Computed values

According to PET-OMAD-S (machine-learned potential), TaNb3P4 (C2) (-1% uniaxial strain along [100]) has a V/N of 15.5 Å^3/atom.